First-principles data

At the r2SCAN+D4, averaged at 300 K level, orthorhombic Ga4P3SCl [Pca21] shows a mean hole effective mass mh* of 0.68 m_0.
At the r2SCAN, averaged at 300 K level, SbSeI [Pnma] shows a mean hole effective mass mh* of 1.06 m_0.
At the r2SCAN, averaged at 300 K level, rhombohedral Na2Ti(BO3)2 [R-3] shows a mean hole effective mass mh* of 6.70 m_0.
According to r2SCAN, averaged at 300 K, ilmenite-type ZnSnO3 [R-3] has a mean hole effective mass mh* of 3.45 m_0.
At the r2SCAN, averaged at 300 K level, hexagonal zinc indium oxide Zn4In2O7 [P63/mmc] shows a mean hole effective mass mh* of 3.68 m_0.
According to r2SCAN, averaged at 300 K, monoclinic ScSn2SbO8 [P2] has a mean hole effective mass mh* of 6.30 m_0.
According to r2SCAN, averaged at 300 K, orthorhombic Zn3(BO3)2 [Pnnm] has a mean hole effective mass mh* of 1.52 m_0.
According to r2SCAN+rVV10, averaged at 300 K, Cs2AuScI6 [Fm-3m] has a mean hole effective mass mh* of 0.60 m_0.
At the r2SCAN+D4, averaged at 300 K level, orthorhombic lithium gold sulfide LiAuS [Fddd] shows a mean hole effective mass mh* of 0.75 m_0.
According to r2SCAN+rVV10, averaged at 300 K, Sr(OH)2 [P-3m1] has a mean hole effective mass mh* of 2.00 m_0.
At the r2SCAN+rVV10, averaged at 300 K level, Lu4N2Se3 [C2/m] shows a mean hole effective mass mh* of 0.67 m_0.
According to a calculation of effective masses (r2SCAN on HSE06's structure, without spin-orbit coupling), TlSbS2 [C2/c] has a mean hole effective mass mh* of 0.82 m_0, an electron DOS mass of 2.19 m_0, a smallest principal value of the conduction-band effective mass tensor of 0.34 m_0, a m*e along the heaviest axis of 1.86 m_0, a vertical energy gap from the conduction band edge to the next band up of 1.23 eV and a density of states effective mass of holes mdh of 1.45 m_0.